{"compound": "amorphous Si50La39Zr11 oxynitride with 20% N", "method": "r²SCAN", "remark": "a learned potential made the glass", "static dielectric constant": 15.5}
{"compound": "non-crystalline In–Sb–Te–Se (10 at.% In, 30 at.% Sb, 10 at.% Te and 50 at.% Se)", "method": "r²SCAN", "remark": "a learned potential made the glass", "static dielectric constant": 28.4}
{"compound": "amorphous Al60Si40 oxide", "method": "r²SCAN", "remark": "a learned potential made the glass", "static dielectric constant": 6.40}
{"compound": "non-crystalline Zn₀.₇₉Si₀.₂₁O₁.₂₁", "method": "r²SCAN", "remark": "a learned potential made the glass", "static dielectric constant": 10.7}